Simulation summary

Calculations on the (01-11) surface of Mg3Ta6O11 [P-3m1] (ending in half a plane of Mg over Ta and, on the other side, ending in half a plane of Mg over Ta4O5) with r2SCAN yield a mean surface energy of 1.86 J/m² and a mean tensile surface stress averaged over directions of 1.2 N/m.
Calculations on a Te-site vacancy in Mg<sub>2</sub>HgTe<sub>3</sub> [Cc, no. 9] (Wyckoff site 4a, (x, y, z) = (0.37, 0.09, 0.12), atomic chemical potentials minimizing the defect formation energy) with r2SCAN+rVV10 with HSE06 band edges (remark: further charges may be stable) yield a formation energy with Fermi level at valence band top (charge +2) of 0.27 eV and a formation energy with Fermi level at valence band top (charge 0) of 1.92 eV.
With r2SCAN, we obtain for the (101) face of ZrCr<sub>2</sub> [I4<sub>1</sub>/amd, no. 141] (outermost layer a half layer of Cr, subsurface Zr) a moment within spheres of topmost atoms (Cr) of 3.52 μB.
Calculations on the (110) face of ordered Hg<sub>0.25</sub>Cd<sub>0.75</sub>Se [P-43m, no. 215] (outermost layer HgCdSe<sub>2</sub>, subsurface Cd<sub>2</sub>Se<sub>2</sub>, from the bulk band edges) with r2SCAN+rVV10 yield an electron affinity of 5.37 eV.
Calculations on the (11-20) face of GdInO<sub>3</sub> [P6<sub>3</sub>cm, no. 185] (outermost layer O, subsurface 2 O, 3 In, 2 O, O and Gd<sub>6</sub>O<sub>6</sub>) with r2SCAN yield a moment within spheres of topmost atoms (Gd) of 6.85 μB.
Calculations on K incorporated on the Ba sublattice in BaZnSnS<sub>4</sub> [Fdd2, no. 43] (Wyckoff position 8a (0, 0, 0.5)) with r2SCAN+rVV10 with HSE06 band edges (remark: further charges may be stable) yield a transition level above valence band (0/-1) of 0.60 eV and a transition level below conduction band (0/-1) of 2.81 eV.
With HSE06, we obtain for the (11-20) face of CsNiCl<sub>3</sub> [P6<sub>3</sub>/mmc, no. 194] (outermost layer Cl, subsurface CsNiCl, from the bulk band edges) an ionization potential of 7.72 eV.
With r2SCAN, we obtain for the (100) face of LaPdGa<sub>6</sub> [P4/mmm, no. 123] (outermost layer LaPdGa<sub>2</sub>, subsurface 4 Ga and, on the other side, outermost layer 4 Ga, subsurface LaPdGa<sub>2</sub>) a mean surface energy of 0.92 J/m² and a mean tensile surface stress averaged over directions of 2.3 N/m.
With r2SCAN with HSE06 band edges, we obtain for interstitial Ni in ordered PbZr<sub>0.5</sub>Ti<sub>0.5</sub>O<sub>3</sub> [R3m, no. 160] (growth conditions most conducive to defect formation) (remark: further charges may be stable) a formation energy with Fermi level in mid gap of 0.99 eV.
Calculations on the (001) face of La<sub>4</sub>Au<sub>3</sub>Ge [Pmm2, no. 25] (outermost layer La, subsurface Au and Ge) with r2SCAN yield a work function of 2.48 eV.
Calculations on the (101) face of CaIrGe<sub>3</sub> [I4mm, no. 107] (outermost layer a half layer of Ca, subsurface Ge) with r2SCAN yield a mean surface energy of 0.97 J/m² and a mean tensile surface stress averaged over directions of 0.9 N/m.
Calculations on the (110) face of Sr<sub>3</sub>InO [Pm-3m, no. 221] (outermost layer 2 Sr, subsurface SrInO and, on the other side, outermost layer SrInO, subsurface 2 Sr) with r2SCAN+rVV10 yield a mean surface energy of 0.90 J/m² and a mean tensile surface stress averaged over directions of 0.5 N/m.